Computed values

With ωB97M-V/SMD//B3LYP-D4 with no outer waters, we obtain for the aqueous conversion of [Ge(C2H2O3)(OH)4]²⁻ (octahedral, singlet, ligand bound by 1 alcohol O and 1 carboxyl O) to [Ge(C2H2O3)(OH)4]²⁻ (trigonal bipyramidal, singlet, ligand bound by 1 alcohol O) (ligand, in any protonation state: glycolate) (remark: not checked against measurements) a standard-state Gibbs free energy change (25 °C) of 15.8 kJ mol⁻¹. With r2SCAN-D4/SMD//B3LYP-D4 with no outer waters, we obtain for the aqueous conversion of [Ti(C7H4O3)(OH)4]²⁻ (octahedral, singlet, ligand bound by 1 carboxyl O and 1 phenolic O) to [TiO(C7H4O3)(OH)2]²⁻ (square pyramidal, singlet, ligand bound by 1 carboxyl O and 1 phenolic O) (balanced by liquid water; ligand, in any protonation state: salicylate) (remark: not checked against measurements) a standard-state Gibbs free energy change (25 °C) of -12.3 kJ mol⁻¹. With r2SCAN-D4/SMD//B3LYP-D4 with no outer waters, we obtain for the aqueous conversion of [Hf(C4H5NO4)(OH)2(H2O)3] (dodecahedral, singlet, ligand bound by 1 amine N and 2 carboxyl O) to [Hf(C4H5NO4)(OH)2(H2O)2] (pentagonal bipyramidal, singlet, ligand bound by 1 amine N and 2 carboxyl O) (balanced by liquid water; ligand, in any protonation state: iminodiacetate) (remark: not checked against measurements) a standard-state Gibbs free energy change (25 °C) of -19.7 kJ mol⁻¹. Calculations on the aqueous conversion of [TiF3(OH)(H2O)2]⁻ (octahedral, doublet) to [TiF3(OH)(H2O)]⁻ (trigonal bipyramidal, doublet) (balanced by liquid water) with ωB97M-V/SMD//B3LYP-D4 with no outer waters (remark: not checked against measurements) yield a standard-state Gibbs free energy change (25 °C) of 7.5 kJ mol⁻¹. With LC-ωPBE-D3(BJ)/SMD//B3LYP-D4 with no outer waters, we obtain for the aqueous conversion of [Ce(C3H6NO2)(H2O)6]²⁺ (distorted dodecahedral, doublet, ligand bound by 2 carboxyl O) to [Ce(C3H6NO2)(H2O)6]²⁺ (capped trigonal prismatic, doublet, ligand bound by 1 carboxyl O) (ligand, in any protonation state: β-alaninate) (remark: not checked against measurements) a standard-state Gibbs free energy change (25 °C) of 5.1 kJ mol⁻¹. With r2SCAN-D4/SMD//B3LYP-D4 with no outer waters, we obtain for the aqueous conversion of [Au(C2HO4)(H2O)3]²⁺ (square planar, singlet, ligand bound by 1 carboxyl O, protonated at carboxyl O) to [Au(C2H2O4)(OH)(H2O)2]²⁺ (square planar, singlet, ligand bound by 1 carboxyl O, protonated at carboxyl O ×2) (balanced by liquid water; ligand, in any protonation state: oxalate) (remark: not checked against measurements) a standard-state Gibbs free energy change (25 °C) of 9.1 kJ mol⁻¹. Calculations on the aqueous conversion of [WO(C2HO4)(C2O4)2(H2O)]⁻ (pentagonal bipyramidal, singlet, ligand bound by 5 carboxyl O, protonated at carboxyl O) to [WO(C2HO4)(C2O4)2]⁻ (pentagonal bipyramidal, singlet, ligand bound by 6 carboxyl O, protonated at carboxyl O) (balanced by liquid water; ligand, in any protonation state: oxalate) with r2SCAN-D4/SMD//B3LYP-D4 with no outer waters (remark: not checked against measurements) yield a standard-state Gibbs free energy change (25 °C) of -2.9 kJ mol⁻¹. With ωB97M-V/SMD//B3LYP-D4 with 12 explicit outer waters and a learned potential's vibrations, we obtain for the aqueous conversion of [CeCl2(OH)(H2O)4]⁺ (capped trigonal prismatic, singlet) to [CeCl2(OH)(H2O)5]⁺ (dodecahedral, singlet) (water in the balanced reaction taken as liquid) (remark: not checked against measurements; unsure by about 10 kJ/mol) a standard-state Gibbs free energy change (25 °C) of 12.0 kJ mol⁻¹.